Relaxed structures from a DFT study of a Ga vacancy near the interface of SiO2 on GaN(1-100)

They can include metastable forms and reference structures, such as a clean host or a free molecule. Learned potentials proposed many of the starting structures, and made any amorphous part.

A periodic cell (Ga159H8N160O140Si70, charge +3), relaxed in HSE06:
537
Lattice="12.7344 10.3688 0 -12.7344 10.3688 0 -0.7418 0.9081 25.2844" pbc="T T T"
N -1.838 4.706 0.422
N -1.83 15.057 0.428
Ga -1.826 2.736 0.588
N 4.579 4.84 0.646
Ga 1.394 8.048 0.606
N 10.855 9.888 0.65
N -11.261 10.041 0.605
N 1.453 10.041 0.633
Ga -1.819 13.088 0.644
N 4.575 15.207 0.639
Ga -1.798 18.313 0.643
Ga 1.412 18.427 0.591
Ga 1.413 2.803 0.686
N -5.02 4.615 0.703
N 1.401 4.754 0.673
Ga -1.797 7.934 0.653
Ga -4.991 8.027 0.697
Ga 7.735 8.022 0.69
N -1.874 9.891 0.671
Ga 1.396 13.149 0.745
N -5.021 14.956 0.72
N 1.412 15.101 0.673
Ga -8.174 8.061 0.798
Ga 4.552 8.058 0.799
N -8.102 10.017 0.833
N 4.622 10.012 0.839
Ga -8.13 13.256 0.817
Ga 4.595 13.253 0.808
N -5.018 10 0.934
N 7.699 9.984 0.908
Ga 7.73 13.074 0.938
Ga -4.969 13.057 1.03
Ga -0.229 15.804 1.384
Ga -0.208 0.254 1.477
Ga -3.394 5.366 1.536
Ga -0.251 5.427 1.465
Ga -0.219 10.597 1.525
Ga -3.414 15.731 1.478
N -0.218 2.195 1.573
Ga -6.557 5.431 1.645
Ga 6.168 5.429 1.65
Ga 2.969 5.486 1.593
N -3.39 7.317 1.63
N -0.18 7.382 1.597
Ga 2.983 15.856 1.59
N -3.379 17.669 1.642
N -0.181 17.742 1.593
N -6.572 7.375 1.69
N 2.925 7.426 1.676
N 6.168 7.37 1.69
Ga -3.367 10.572 1.75
Ga 2.99 10.645 1.698
Ga 9.349 10.596 1.708
Ga -9.739 10.659 1.688
N 9.405 12.53 1.724
N -9.743 12.607 1.692
N -0.245 12.557 1.677
N 2.986 12.599 1.705
N 2.922 17.794 1.677
Ga -6.582 10.634 1.845
Ga 6.149 10.642 1.833
N -3.273 12.528 1.849
N 6.114 12.578 1.84
N -6.613 12.573 1.86
N -0.222 4.787 3.349
N -0.214 15.146 3.35
Ga -0.218 2.829 3.41
N -3.389 4.776 3.416
N 2.979 4.817 3.439
Ga -0.205 7.998 3.429
Ga 9.32 8.019 3.449
N -0.222 9.984 3.409
N -3.383 15.136 3.438
N 2.962 15.186 3.444
Ga -0.163 18.424 3.402
N -0.201 20.359 3.374
Ga -3.364 2.828 3.515
Ga 2.974 2.862 3.505
Ga -9.774 8.04 3.493
Ga -6.57 7.999 3.522
Ga -3.379 7.959 3.467
Ga 2.941 8.024 3.5
Ga 6.147 8.012 3.514
N 9.353 9.947 3.524
N -9.762 9.991 3.502
N 2.964 9.984 3.511
Ga -0.233 13.186 3.511
Ga 2.972 13.227 3.509
N -6.565 15.179 3.507
N 6.15 15.177 3.494
N -6.581 9.95 3.621
N -3.369 9.933 3.555
N 6.149 9.956 3.614
Ga -6.585 13.227 3.621
Ga -3.33 13.183 3.645
Ga 6.147 13.229 3.607
Ga -1.784 15.941 3.957
Ga -1.787 5.403 4.337
Ga 1.353 5.43 4.338
Ga 1.368 15.832 4.326
N -1.77 2.188 4.411
N 1.364 2.216 4.381
Ga -4.963 5.422 4.388
Ga 4.546 5.451 4.396
N -1.776 7.348 4.382
N -8.194 7.393 4.428
N -4.969 7.369 4.424
N 1.358 7.386 4.417
N 4.544 7.394 4.428
N 7.767 7.383 4.424
Ga -11.37 10.641 4.365
Ga 1.354 10.605 4.376
Ga 7.765 10.619 4.447
Ga 10.967 10.613 4.375
N 1.352 12.575 4.39
N 7.772 12.566 4.449
Ga -4.972 15.823 4.383
Ga 4.555 15.819 4.394
N -1.772 17.757 4.39
N 1.358 17.766 4.414
Ga -1.772 10.536 4.451
Ga -8.188 10.622 4.46
Ga -4.963 10.584 4.455
Ga 4.538 10.62 4.458
N -8.187 12.576 4.467
N -4.952 12.556 4.459
N 4.53 12.576 4.463
N -1.784 12.556 4.803
Ga -1.792 2.838 6.237
Ga 1.378 2.84 6.219
N -4.979 4.784 6.231
N -1.796 4.789 6.201
N 1.372 4.791 6.191
N 4.564 4.793 6.235
Ga -1.777 7.921 6.234
Ga 7.731 8.058 6.24
N -1.78 9.85 6.228
N -11.36 9.997 6.213
N 1.348 9.985 6.22
N 10.954 9.96 6.221
Ga -4.868 13.188 6.247
Ga 1.265 13.195 6.192
N -4.941 15.148 6.227
N 1.326 15.155 6.181
N 4.553 15.162 6.233
Ga -1.774 18.4 6.234
Ga 1.402 18.436 6.231
Ga -8.177 8.029 6.265
Ga -4.97 8.002 6.26
Ga 1.368 8.011 6.252
Ga 4.538 8.029 6.265
N -8.177 9.979 6.279
N -4.952 9.971 6.282
N 4.535 9.98 6.278
N 7.757 9.983 6.276
N -1.787 13.03 6.254
Ga -8.147 13.208 6.275
Ga 4.516 13.207 6.272
Ga 7.753 13.204 6.272
N -3.046 12.551 6.99
N -0.542 12.557 6.975
Ga 2.946 5.435 7.14
Ga -3.313 10.545 7.127
Ga -0.259 10.545 7.132
N -9.755 12.574 7.147
N 2.856 12.577 7.13
Ga 2.998 15.81 7.143
N -0.208 2.2 7.155
Ga -6.564 5.429 7.153
Ga -3.383 5.405 7.16
Ga -0.209 5.41 7.153
Ga 6.118 5.434 7.158
N -6.587 7.381 7.165
N -3.377 7.353 7.162
N -0.188 7.359 7.208
N 2.957 7.389 7.199
N 6.158 7.379 7.162
Ga -12.936 10.625 7.16
Ga -9.772 10.625 7.169
Ga -6.563 10.606 7.163
Ga 2.929 10.61 7.164
Ga 6.138 10.622 7.167
Ga 9.363 10.626 7.159
N -6.478 12.575 7.151
N 6.133 12.574 7.161
N 9.352 12.57 7.181
N -3.364 17.764 7.16
N -0.195 17.779 7.206
N 2.945 17.756 7.195
Ga -3.675 15.932 7.345
Ga 0.072 15.933 7.323
Ga -0.302 13.19 8.916
Ga -0.219 2.841 8.988
N -3.383 4.784 9.001
N -0.218 4.792 8.994
N 2.96 4.8 8.967
Ga -6.59 8.016 9.008
Ga -3.362 8.006 8.987
Ga 6.141 8.024 9.011
N -9.778 9.975 8.988
N -6.585 9.968 8.977
N -3.372 9.981 8.966
N -0.214 9.972 8.97
N 2.949 9.976 8.985
N 6.145 9.969 8.98
N 9.356 9.991 8.988
Ga -9.764 13.213 8.972
Ga -6.548 13.209 8.982
Ga -3.32 13.188 8.963
Ga 2.936 13.205 8.959
Ga 6.154 13.216 8.993
Ga 9.34 13.208 9.028
N -3.365 15.142 8.998
N -6.552 15.167 8.985
N -0.246 15.152 8.981
N 2.94 15.169 8.962
N 6.164 15.167 8.989
Ga -3.356 18.433 9.028
N -0.204 20.353 8.991
Ga -0.18 8.006 9.057
Ga 2.955 8.026 9.059
Ga -0.176 18.432 9.103
Ga 2.96 18.404 9.063
N -8.145 12.559 9.849
N 1.305 12.554 9.783
N 4.541 12.559 9.847
N -1.8 2.21 9.942
N 1.379 2.185 9.858
Ga -4.967 5.408 9.942
Ga 4.552 5.445 9.88
Ga 1.371 5.457 9.913
N -4.97 7.363 9.856
N -1.781 7.371 9.948
N 7.776 7.355 9.852
Ga -11.346 10.596 9.946
Ga -8.177 10.595 9.907
Ga -4.987 10.616 9.858
Ga -1.789 10.591 9.913
Ga 1.367 10.574 9.923
Ga 4.544 10.595 9.906
Ga 7.729 10.638 9.879
Ga 10.948 10.632 9.923
N -4.936 12.585 9.873
N -1.801 12.565 9.931
N 7.73 12.587 9.946
Ga 1.399 15.832 9.949
Ga 4.562 15.813 9.881
Ga -1.804 5.412 9.957
N -8.189 7.392 9.973
N 4.555 7.394 9.972
Ga -4.995 15.777 9.986
Ga -1.806 15.812 9.981
N -1.778 17.749 9.955
N 1.401 7.404 10.073
N 1.396 17.77 10.075
Ga 1.381 2.876 11.643
Ga -4.961 8.035 11.645
Ga 1.345 13.226 11.605
N 1.366 4.836 11.716
N 4.567 4.802 11.671
Ga 7.773 8.04 11.653
N 1.376 9.936 11.741
N -8.2 9.958 11.717
N -5.008 9.985 11.652
N -1.788 9.951 11.716
N 4.53 9.958 11.716
N 7.723 9.98 11.665
N 10.949 9.958 11.724
Ga -8.173 13.215 11.659
Ga 4.544 13.212 11.66
N 1.349 15.19 11.716
N 4.552 15.17 11.672
Ga -1.79 2.857 11.79
N -4.951 4.778 11.797
N -1.827 4.802 11.804
Ga -8.159 8.025 11.85
Ga -1.776 7.999 11.779
Ga 4.572 8.024 11.849
N -11.35 9.933 11.757
Ga -5.004 13.192 11.786
Ga -1.796 13.217 11.781
Ga 7.708 13.207 11.818
N -4.942 15.135 11.797
N -1.832 15.167 11.796
Ga -1.774 18.385 11.801
Ga 1.411 8.014 12.019
Ga 1.418 18.39 12.048
N -9.774 12.593 12.504
N 2.923 12.592 12.476
N -0.158 2.151 12.612
N -6.486 7.332 12.599
N 6.253 7.328 12.597
N -3.416 7.426 12.643
Ga -3.409 10.576 12.588
Ga 9.323 10.588 12.597
N -3.395 12.511 12.62
N -0.177 12.512 12.594
N 9.335 12.518 12.637
N -3.414 17.788 12.646
Ga 2.985 5.412 12.657
Ga -6.595 10.542 12.654
Ga -0.206 10.541 12.69
Ga 6.13 10.546 12.662
Ga -9.767 10.617 12.716
Ga 2.954 10.611 12.704
N -6.623 12.507 12.687
N 6.083 12.506 12.71
Ga -6.594 15.744 12.66
Ga 6.143 15.744 12.655
Ga 2.986 15.776 12.664
Ga -0.2 20.925 12.7
Ga -3.393 5.445 12.817
Ga -0.211 5.372 12.755
Ga -0.216 15.739 12.763
Ga -3.395 15.811 12.831
N -0.242 7.327 12.902
N -0.242 17.69 12.91
N 3.099 7.37 13.092
N 3.096 17.734 13.099
H -3.379 12.786 13.603
H 9.362 12.79 13.621
O 2.917 4.437 14.147
Si 2.869 13.214 14.134
O 2.85 14.798 14.143
Si 0.053 2.764 14.25
O -0.162 4.343 14.247
Si -6.363 7.965 14.249
Si 6.369 7.959 14.25
O -6.639 9.533 14.168
O 6.094 9.527 14.17
O -3.584 9.774 14.178
O 9.155 9.77 14.182
H -9.842 10.262 14.193
H 2.877 10.273 14.185
Si 0.022 13.118 14.237
Si -9.82 13.222 14.154
O -0.201 14.697 14.241
O -6.725 14.762 14.169
O 5.959 14.765 14.168
Si -3.52 8.182 14.254
O -0.224 9.615 14.256
Si -6.953 13.192 14.311
Si 5.737 13.196 14.325
Si -3.522 18.549 14.259
O -0.227 19.978 14.259
Si -0.584 8.08 14.516
Si -0.586 18.446 14.526
O -3.258 5.057 14.587
O -3.285 15.392 14.591
O 1.527 2.294 14.766
O 1.49 12.642 14.75
O -8.436 12.698 14.784
O 4.247 12.697 14.771
O -7.526 7.071 14.925
O 5.206 7.062 14.918
Si 3.632 7.481 14.887
O -4.908 7.599 14.879
O 7.825 7.594 14.879
O -2.13 7.764 14.928
Si 3.636 17.851 14.899
O -2.132 18.12 14.929
O -1.101 12.291 15.039
O -1.071 1.935 15.052
O -6.031 12.508 15.405
O 6.625 12.512 15.448
O -9.035 8.914 15.685
O 3.703 8.913 15.674
O 2.843 6.447 15.829
O 0.161 7.39 15.754
O 2.851 16.811 15.84
O 0.16 17.756 15.762
Si -3.382 4.72 16.157
Si -3.384 15.073 16.17
O -4.84 14.491 16.52
O 7.892 14.494 16.454
Si -1.367 2.309 16.596
O -2.348 3.557 16.583
Si -1.375 12.657 16.591
O -2.348 13.911 16.589
Si -5.474 13.056 16.82
Si 7.261 13.076 16.82
O 8.242 11.857 17.132
O -4.506 11.837 17.162
O -3.135 16.245 17.247
O 0.033 2.73 17.263
O -3.164 5.873 17.262
Si -8.838 9.162 17.298
Si 3.895 9.158 17.287
O 0.03 13.068 17.255
Si 0.09 7.579 17.378
O -1.974 11.395 17.388
O 10.769 11.415 17.394
Si 0.096 17.953 17.387
Si 2.78 6.408 17.464
Si 2.783 16.778 17.477
O 0.388 9.152 17.594
O -9.943 10.29 17.649
O 2.782 10.279 17.638
O 0.401 19.526 17.589
O 1.241 6.58 17.922
O 3.63 7.698 17.949
O 1.242 16.948 17.928
O -9.112 7.704 17.961
O -7.452 9.621 18.017
O 5.278 9.629 18.004
O -6.483 13.303 18.036
O 3.409 5.088 18.137
O 6.32 13.359 18.082
O -1.265 7.267 18.171
Si -3.374 11.444 18.199
Si 9.357 11.452 18.185
O 3.419 15.464 18.153
O -1.259 17.652 18.184
Si -11.295 9.991 18.487
Si 1.437 9.976 18.487
Si -2.631 6.54 18.628
Si -2.624 16.912 18.621
Si 0.429 2.511 18.813
O -3.688 10.028 18.82
O 9.037 10.026 18.786
Si 0.438 12.862 18.804
O 1.634 3.474 19.134
O -11.923 11.341 19.059
O 0.814 11.324 19.068
O 1.656 13.819 19.101
O -3.797 17.887 19.14
O -3.793 7.523 19.156
Si 3.093 4.04 19.34
O -3.304 12.608 19.321
O 9.41 12.6 19.325
Si 3.106 14.393 19.337
O -8.594 13.196 19.404
O 4.167 13.192 19.385
Si -7.013 12.933 19.507
Si 5.749 12.945 19.524
Si -7.105 9.853 19.612
Si 5.633 9.865 19.596
O 1.851 8.998 19.679
O 1.842 19.388 19.687
O -0.794 2.936 19.754
Si 8.553 8.913 19.831
O -6.709 11.397 19.845
O 6.058 11.402 19.825
O -0.773 13.302 19.755
O -2.307 5.607 19.935
Si -4.176 8.911 19.857
O -2.308 15.973 19.927
O 6.941 8.998 20.04
O -5.789 9.001 20.06
Si -2.146 2.399 20.424
Si -2.127 12.764 20.422
O -8.416 9.558 20.538
O 4.317 9.596 20.522
O -6.335 13.803 20.704
O 3.118 4.721 20.795
Si -9.816 8.782 20.843
Si 2.927 8.808 20.846
O 6.39 13.794 20.754
O 3.12 15.05 20.805
O 3.3 17.606 20.93
O 3.338 7.275 20.97
O -1.839 11.291 20.98
O 10.889 11.296 20.983
O -4.574 5.343 21.166
O 5.484 5.827 21.239
O -3.311 9.109 21.232
O 9.422 9.11 21.204
O -4.567 15.702 21.179
O 5.472 16.194 21.237
Si -2.976 5.084 21.32
Si -2.967 15.444 21.313
O -2.654 3.504 21.48
Si 3.886 5.903 21.533
O -2.635 13.868 21.481
Si -6.044 15.153 21.529
Si 6.689 15.166 21.545
Si 3.873 16.255 21.526
O -0.672 9.001 21.793
Si -2.021 9.92 21.804
O -0.678 19.364 21.781
Si -2.025 20.285 21.788
O 2.066 9.21 22.145
O -10.671 9.159 22.155
O -2.398 5.761 22.715
O -2.381 16.127 22.704
Si 0.589 9.313 22.793
Si 0.582 19.663 22.787
O 3.5 5.779 23.117
O -12.413 10.877 23.131
O 0.3 10.892 23.143
O 3.488 16.157 23.112
O -6.042 15.015 23.16
O 6.709 15.063 23.175
O -2.203 10.427 23.328
O 10.52 10.4 23.32
O 8.21 11.044 23.837
O -7.272 11.118 23.916
O -4.505 11.059 23.853
O 5.42 11.071 23.905
O -10.086 11.282 23.856
O 2.608 11.286 23.884
O -4.461 6.631 23.977
O -4.46 16.931 23.99
Si -2.855 6.47 24.101
Si -2.853 16.812 24.09
O -7.104 6.832 24.154
O 5.646 6.795 24.166
O 0.573 8.45 24.158
O 0.541 18.801 24.155
Si -5.831 5.868 24.252
Si -2.972 11.408 24.306
Si 9.746 11.4 24.279
Si -11.623 11.668 24.258
Si 1.073 11.67 24.288
Si -5.839 16.174 24.251
O -2.637 2.589 24.376
O 0.801 2.857 24.376
Si 4.048 6.612 24.37
O -2.274 7.918 24.385
O -2.621 12.97 24.422
O 0.734 13.225 24.424
Si 4.039 16.99 24.364
O -2.288 18.261 24.396
O -9.27 8.093 24.534
O 3.496 8.092 24.526
H 7.085 8.707 24.469
H -5.706 8.762 24.466
Si 6.856 11.542 24.544
Si -8.684 11.69 24.51
Si 4.024 11.678 24.511
Si -5.842 11.567 24.578
O -8.624 13.28 24.567
O 4.078 13.269 24.559
O -5.688 13.134 24.741
O 6.945 13.111 24.669
H 0.692 5.996 24.991
H 0.725 16.304 24.979
